Computed values

orthorhombic TiCoIrAl intermetallic [Pmmm, no. 47] / HSE06 / density of states within about 0.2 eV of the Fermi level 0.207 states/eV per atom / spin polarisation near the Fermi level 85.80 % / largest spin moment on one atom 1.612 μB
CsGeSbI6 [P312] / r2SCAN / mean electron effective mass 0.65 electron masses
rhombohedral CsIrS2 (cesium iridium sulfide) [R3m, no. 160] / r2SCAN+D3(BJ)-ATM (remark: doubtful: it includes the strain energy of another functional's geometry) / formation energy -0.89 eV per atom
tetragonal AlBAs2 [P-4m2, no. 115], +0.75% biaxial strain in the (001) plane / r2SCAN / lowest optical phonon at the zone centre (negative if imaginary) 85.87 cm⁻¹
AgNO3 [R-3c] / PBEsol (remark: without LO-TO splitting) / highest zone-center phonon frequency 1289 cm⁻¹
Ta3Ti5 [P4/mmm] / r2SCAN / formation energy 0.12 eV per atom
orthorhombic MgZrCo intermetallic [Cmcm, no. 63], at 6 GPa / HSE06 / density of states within about 0.2 eV of the Fermi level 0.474 states/eV per atom
tetragonal SrAgO2 (strontium silver oxide) [P4/mmm, no. 123] / LDA / elastic Debye temperature 408.4 K